| Crystal | Symmetry | Functional | Volume [Å³ per atom] |
|---|---|---|---|
| Ni7Ge | P-6m2 | PET-OMat-S (machine-learned potential) | 11.1 |